First-principles data

Task: estimate the PET-MAD-S 1.6 (machine-learned potential) result for N$_{2}$SrZr [R-3m].
Answer: lowest optical phonon at the zone centre (negative if imaginary) 101.6 cm⁻¹

Task: estimate the SevenNet-l3i5 (machine-learned potential) result for MnSnO3 [R3c].
Answer: lowest optical phonon at the zone centre (negative if imaginary) 125.0 cm⁻¹

Q: What does SevenNet-l3i5 (machine-learned potential) give for K6TaNbO16 [C2]?
A: The lowest optical phonon at the zone centre (negative if imaginary) is 41.75 cm⁻¹.

Q: What does GFN1-xTB (tight binding) give for Al2PAs [Cm]?
A: The lowest optical phonon at the zone centre (negative if imaginary) is 51.82 cm⁻¹.

Q: What does PET-OMat-S (machine-learned potential) give for Au$_{3}$K$_{3}$Sb$_{2}$ [R-3m] (+0.75% uniaxial strain along [0001])?
A: The lowest optical phonon at the zone centre (negative if imaginary) is 26.43 cm⁻¹.

Q: What does PBE give for Sr2NCl [R-3m] (-4.5% biaxial strain in the (0001) plane)?
A: The lowest optical phonon at the zone centre (negative if imaginary) is 106.6 cm⁻¹.

Task: estimate the r²SCAN result for L12 AgCu$_{3}$ [Pm-3m] (+2% biaxial strain in the (001) plane).
Answer: lowest optical phonon at the zone centre (negative if imaginary) 114.6 cm⁻¹

Q: What does PBEsol give for a freestanding sheet of NbReS$_{4}$ (+2.4% biaxial strain in its plane)?
A: The lowest optical phonon at the zone centre (negative if imaginary) is 137.8 cm⁻¹.

Q: What does SevenNet-l3i5 (machine-learned potential) give for MgCdAl4O8 [F-43m]?
A: The lowest optical phonon at the zone centre (negative if imaginary) is 156.7 cm⁻¹.

Q: What does PBEsol give for Co$_{2}$Ti [Fd-3m] (on the lattice of ZrCo2)?
A: The lowest optical phonon at the zone centre (negative if imaginary) is 65.26 cm⁻¹.

Q: What does PBEsol give for AsIn$_{3}$PSb [P3m1]?
A: The lowest optical phonon at the zone centre (negative if imaginary) is 29.97 cm⁻¹.

Q: What does r²SCAN give for MgC2 [C2/c]?
A: The lowest optical phonon at the zone centre (negative if imaginary) is 94.02 cm⁻¹.

Q: What does PW91 give for AsKMg [P4/nmm] (+3% biaxial strain in the (100) plane, other dimensions held)?
A: The lowest optical phonon at the zone centre (negative if imaginary) is 85.01 cm⁻¹.

Q: What does rigid-ion Morse (force field) give for Ba$_{2}$O$_{12}$Ti$_{3}$Zr$_{2}$ [R-3]?
A: The lowest optical phonon at the zone centre (negative if imaginary) is 95.95 cm⁻¹.

Q: What does PET-MAD-S 1.6+D3(BJ) (machine-learned potential) give for cubic double perovskite BYNO (+0.5% biaxial strain in the (111) plane)?
A: The lowest optical phonon at the zone centre (negative if imaginary) is -88.66 cm⁻¹.

Q: What does PBEsol give for Al$_{2}$GaN$_{4}$Y [P-42m]?
A: The lowest optical phonon at the zone centre (negative if imaginary) is 169.4 cm⁻¹ and the mean electronic relative permittivity is 6.039.